MACE-MPA-0 (machine-learned potential) predicts that WAu5Pd2 in Fmmm has a bulk modulus of 147 GPa.